* F-43m InSb containing 2.3×10²⁰ cm⁻³ of Zn_In defects (1.56% of In sites), without spin-orbit coupling, r2SCAN+rVV10 cell size and shape kept as before doping, periodically spaced neutral dopants: LAK on r2SCAN geometries (remark: not checked against measurements) Fermi level below the valence band edge 0.124 eV, Fermi level below the conduction band edge 0.467 eV
* zinc blende ZnS, vanadium replacing Zn, minimum-energy configuration at every charge state: DFT (r2SCAN) (remark: not checked against measurements) isotropic principal value of the elastic dipole (positive if it expands the crystal) (charge +1, Fermi level at the valence band top) 2.6 eV
* wurtzite GaN [P63mc], Ca on Ga's site next to Mn on Ga's site, charge -1, spin 2, about Cs symmetry, nucleus: N with 1 Mn at 1.87 Å, 2 Ga at 1.91 Å and 1 Ca at 2.26 Å, 1.87 Å from the atom with the most spin: hybrid DFT (HSE06) isotropic ¹⁴N hyperfine coupling a -1.41 MHz, axial ¹⁴N hyperfine coupling b (A∥ = a + 2b) -2.07 MHz, quadrupole coupling eQVzz/h of ¹⁴N -2.27 MHz, field-gradient asymmetry η 0.25, net spin on the atom (in its Voronoi cell) -0.055 electrons, net s spin on the atom (in its PAW sphere) -0.004 electrons
* Si2N2O [No. 36], Co diffusing interstitially, path: the lowest for long-range travel along one line, charge 0: DFT-PBEsol (remark: not checked against measurements) migration barrier 0.90 eV
* a single Ag adatom on bare CoSi2(111), ending in a Si-Co-Si trilayer, unreacted with the surface: r2SCAN+rVV10 (remark: this method missed its lab check) binding energy against the free atom (positive if bound) 3.44 eV
* lone Ti adatom on 1.5% biaxially compressed Cu(111): transition-state theory on RPBE with r2SCAN+rVV10's prefactor (remark: not checked against measurements; only a scale, as the barrier is under 3 kT) rate per path of hopping in the easiest direction (25 °C) 1.7e+12 s⁻¹, rate per path of hopping in the easiest direction (100 °C) 1.8e+12 s⁻¹, rate per path of hopping in the easiest direction (250 °C) 1.8e+12 s⁻¹, rate per path of hopping in the easiest direction (400 °C) 1.9e+12 s⁻¹
* an O vacancy with added 2 H near the interface of SiO2 on relaxed Si0.25Ge0.75(001), 0.0 Å into the amorphous SiO2 from interface 1: hybrid DFT (HSE06) (remark: one site in one model; not checked against measurements) passivation reaction energy (negative if exothermic) exchanging atoms with H2 molecules (Fermi level at mid-gap of Si0.25Ge0.75) 0.00 eV
* gaseous SeEt2, name: diethylselenium: binary-encounter-Bethe (BEB) theory on G0W0 levels//ωB97X-D3(BJ) (remark: not checked against measurements) electron energy at the peak of the ionization cross section 66 eV
* α-cristobalite SiO2(101) with 4.9 single silanols per nm², reaction O-H* + AlH3(NEtMe2) → O-AlH2(NEtMe2)* + H2 (first ligand exchange), 1.63 nm² cell: r2SCAN+rVV10 computed gap of the thin slab with its surface states (before the step) 6.71 eV, computed gap of the thin slab with its surface states (at the transition state) 5.40 eV, computed gap of the thin slab with its surface states (after the step, with any gaseous product gone) 5.94 eV
* a-InGaZnO (In:Ga:Zn = 1:1:2), O atom (bonded to 1 In, 2 Ga and 1 Zn at 1.90 to 2.41 Å), quenched sample no. 8, free of defects: LAK on r2SCAN geometries (remark: such values missed their lab check; a learned potential made the glass) quadrupole coupling C_Q of ¹⁷O 2.10 MHz
* C2* → 2 C* on the Al/Ru-terminated RuAl(110) surface: rev-vdW-DF2 (remark: not checked against measurements) reaction energy (each species adsorbed separately) -0.73 eV
* clean (100) surface of germanium with p(2×2) ordering of buckled dimers, surface Ge atom (bonded to 3 Ge, and to Zr of the adsorbate; 0.3 Å below the adsorbate-free surface's top heavy atom) beside intact adsorbed ZrCl4, at a coverage of 0.78/nm²: HSE06 ΔSCF on r2SCAN+rVV10 geometries (remark: its lab check passed, but had no case like this; a 3p hole stands in for the 3d one) core-level Ge 3d5/2 binding energy (from the vacuum level of the adsorbate-free surface, calibrated to one measured line) 33.57 eV, core-level Ge 3d5/2 binding-energy shift (relative to the substrate's own line) -0.25 eV
* Ga-Zn-O in the amorphous phase (Ga:Zn at. ratio 1:2), O atom (neighbours Ga at 1.87 Å (which has 4 O), Ga at 1.89 Å (4 O), Zn at 2.08 Å (4 O), Zn at 2.10 Å (4 O)), no defects, quench #7, broadening = 1 eV, energy calibrated to expt. ZnO peak: r2SCAN with a full core hole (remark: not checked against measurements; a learned potential made the glass) peak cross-section of the O K-edge absorption (1st of 3 peaks) 1.20 Mb, peak cross-section of the O K-edge absorption (2nd of 3 peaks) 1.25 Mb, peak cross-section of the O K-edge absorption (3rd of 3 peaks) 0.35 Mb
* Si(100)-(2×1):OH,H with one OH and one H per dimer and the OH groups aligned along one side of the row, reaction O-H* + Sn(NMe2)4 → O-Sn(NMe2)3* + HNMe2 (first ligand exchange), 1.18 nm² supercell: r2SCAN+rVV10 zero-point correction to the activation barrier (from the adsorbed state) -0.08 eV, zero-point correction to the transition-state energy (relative to the separated reactants) -0.05 eV, zero-point correction to the adsorption energy before reaction 0.03 eV, zero-point correction to the reaction energy (from the separated reactants to the separated products) 0.02 eV
* adsorbate-free (0001) surface of alpha-phase Al2O3, etch step PF3(g) → F (on 1 Al) + PF2 (on 1 Al and 1 O), with the surface's Al-O parted (PF3 breaking its P-F bond), cell area 1.37 nm²: r2SCAN+rVV10 (remark: not checked against measurements) adsorption energy before reaction (negative if bound) -0.83 eV, reaction energy (from the separated reactants to the product) -2.07 eV
* Y_Mo–V_Se complex in free-standing monolayer 2H-MoSe2: rev-vdW-DF2 most stable charge with Fermi level in mid gap -1 e
* Al2SiO5/GaN(0001) interface, Ga atom (bonded to 3 N at 1.91 to 1.94 Å and 1 Cl at 2.19 Å; bonded to the added Cl; 1.1 Å into the GaN from the interface at the Ga face (0001) of GaN) at a Ga dangling bond (backed by three N) with added Cl (charge 0; 0.1 Å into the GaN from the interface at the Ga face (0001) of GaN) in a stack: HSE06 ΔSCF (remark: atoms' shifts narrowly missed their lab check; one small model of the interface; includes a wider rearrangement of the stack) core-level Ga 2p binding-energy shift (relative to the mean line inside the GaN without the defect) 0.53 eV
* the gas-phase silylation W(CH3)6 + Si2H6 → W(SiH3)(CH3)5 + SiH3CH3: ωB97X-D3(BJ) W-C distance (reacting bond in the first reactant) 2.13 Å, W-C Mayer bond order (reacting bond in the first reactant) 1.09, Hirshfeld charge on the W in the first reactant 0.64 e, Si-Si distance (reacting bond in the second reactant) 2.33 Å, Si-Si Mayer bond order (reacting bond in the second reactant) 0.95, Hirshfeld charge on the Si at the reaction site in the second reactant 0.2 e
* AlH(CH3)2* → Al(CH3)2* + H* on Al/Sc-terminated Al3Sc(111) with 3.0 Cp/nm² preadsorbed, supercell area of 2.03 nm²: RPBE//rev-vdW-DF2 (remark: the surface itself rearranges; may include a further rebuilding of the surface) activation barrier from the adsorbed reactant 0.18 eV, reverse activation barrier from the separately adsorbed products 0.32 eV, energy of the transition state relative to the gas-phase reactant -0.12 eV
* vapor-phase abstraction reaction of Ga(C2H5)3 with fluorine atoms producing Ga(CH3CH)(C2H5)2 and HF: transition-state theory with Eckart tunneling on ωB97M-V//ωB97X-D3(BJ) (remark: in ωB97M-V at 300 °C it's limited by collisions, so only an upper bound; overstated, as the saddle lies below the reactants; the pair may be trapped as a complex) log10 of the rate constant in cm³ molecule⁻¹ s⁻¹ (100 °C, high-pressure limit) -9.3, log10 of the rate constant in cm³ molecule⁻¹ s⁻¹ (200 °C, high-pressure limit) -9.2, log10 of the rate constant in cm³ molecule⁻¹ s⁻¹ (300 °C, high-pressure limit) -9.2, log10 of the rate constant in cm³ molecule⁻¹ s⁻¹ (400 °C, high-pressure limit) -9.1
* Pmc21 MgZnO2 doped with 2.6×10^21 cm^-3 Ce on Zn sites (12.5% substitution), atomically ordered alloy, neutral dopants on a regular lattice, r2SCAN cell of the dopant-free crystal, SOC off: TASK on r2SCAN geometries (remark: not checked against measurements; its carriers are neither clearly free nor bound) mean energy of the minority-spin Ce f level in the conduction band (above the valence band edge) 6.82 eV, bottom of the minority-spin Ce f level in the conduction band (above the valence band edge) 5.95 eV, top of the minority-spin Ce f level in the conduction band (above the valence band edge) 9.43 eV, filling of the minority-spin Ce f level in the conduction band 0.0 %, share on Ce of the minority-spin Ce f level in the conduction band 82 %
* HBr* → Br* + H* on D0₂₃-ZrAl3(110), Al termination: r2SCAN+rVV10//rev-vdW-DF2 (remark: not checked against measurements) reaction energy (each species adsorbed separately) -2.06 eV
* zinc blende Si0.5Ge0.5, complex formed by interstitial O and interstitial F (O_i–F_i), an ordered alloy, charge 0, spin 1/2, about Cs symmetry, nucleus: Si with 1 O at 1.62 Å, 1 F at 1.69 Å and 2 Ge at 2.37 Å, 2.85 Å from the atom with the most spin: hybrid DFT (HSE06) (remark: this charge is never the stable one; sensitive to the k-mesh) net spin on the atom (in its Voronoi cell) 0.085 electrons, net s spin on the atom (in its PAW sphere) -0.001 electrons, net p spin on the atom (in its PAW sphere) 0.012 electrons, net d spin on the atom (in its PAW sphere) 0.011 electrons
* hydrogen interstitial in a-SnO2, site-averaged, Fermi level at the conduction band minimum (n-type limit), ½H2 reference: HISS (remark: a learned potential made the glass; not checked against measurements) formation energy (charge +1) -1.20 eV, formation energy (charge -1, counting only the hydride at -1) 1.21 eV
* reaction Ir(cod)(Cp)* + O* → Ir(cyclo[CCHCHCHCH])(cod)* + OH* on Ir(111) precovered with 7.4 O per nm², 1.61 nm² cell, cod: 1,5-cyclooctadiene: rev-vdW-DF2 (remark: this method missed its lab check on clean surfaces' barriers; a lower path, on which other bonds change too, may exist; the clean surface's cell may differ in width; the clean surface's value is doubtful) energy of the transition state less that on the clean surface, both relative to the gas 0.43 eV
* gaseous K4(OSiMe3)4, from the crystal structure (F-43c, Z = 2, primitive cell): rev-vdW-DF2 dipole moment 0.00 D, lowest harmonic wavenumber 19 cm-1, mean K-O bond length 2.596 Å, mean bridged K-K distance 3.702 Å
* In-Ga-O in the amorphous phase (In:Ga at. ratio 2:1), O atom (bonded to 3 In and 1 Ga at 2.04 to 2.35 Å), quenched sample no. 4, free of defects: LAK on r2SCAN geometries (remark: such values missed their lab check; a learned potential made the glass) quadrupole coupling C_Q of ¹⁷O -1.62 MHz
* InP [P63mc], wurtzite structure, in tension along [2-1-10], other stresses relaxed: DFT (r2SCAN) distance between the In-P neighbours that the load stretches most (at 0% tensile strain) 2.555 Å, distance between the In-P neighbours that the load stretches most (at 1% tensile strain) 2.562 Å, distance between the In-P neighbours that the load stretches most (at 2.5% tensile strain) 2.573 Å, distance between the In-P neighbours that the load stretches most (at 5% tensile strain) 2.594 Å, distance between the In-P neighbours that the load stretches most (at 7.5% tensile strain) 2.616 Å, distance between the In-P neighbours that the load stretches most (at 10% tensile strain) 2.641 Å
* interstitial O near the interface of SiO2 on Si(001), 0.1 Å into the amorphous SiO2 from interface 1, bonded to 2 Si at charge 0, Fermi level at the VBM of Si, against O2 molecules: hybrid DFT (HSE06) (remark: one site in one model; not checked against measurements) formation energy (charge 0) -4.28 eV
* a-InGaZnO (In:Ga:Zn = 4:1:1), O atom (bonded to 3 In and 1 Zn; 3.95 Å from the defect) at an O vacancy with one H 4.1 Å away (charge -1; as H on metal; the missing O was bonded to 3 In and 1 Ga; the metals nearest to the vacant site are In at 1.6 Å, In at 1.7 Å, In at 2.5 Å, In at 3.3 Å and In at 3.4 Å): HSE06 on r2SCAN geometries (remark: such values missed their lab check; a learned potential made the glass; it may ionize in a larger cell; metals trap two of the electrons, and in HSE06 such forms are almost never as stable as charge +1) quadrupole coupling C_Q of ¹⁷O 3.28 MHz
* AlAs [No. 216], relaxed [111] tensile loading at a fixed hydrostatic pressure of −2 GPa, stress and strain measured from equilibrium at that pressure: DFT (r2SCAN) stiffness of the softest long-wavelength acoustic wave (at 15% tensile strain) 8.2 GPa
* MgZnO2 (space group 26, Pmc2₁) with an Ga concentration of 6.6×10²⁰ cm⁻³ on Mg sites (3.12% of them), atomically ordered alloy, neutral dopants on a regular lattice, r2SCAN cell of the dopant-free crystal, SOC off: DFT (r2SCAN) (remark: not checked against measurements) band velocity relative to the undoped band's (corrected for the array's band folding, at the Fermi surface) 0.99, spectral weight kept by the unfolded band (at the Fermi surface) 95 %, share of the band on Ga (at the Fermi surface) 2.8 %, share of the band on the replaced atom before doping (at the Fermi surface) 0.3 %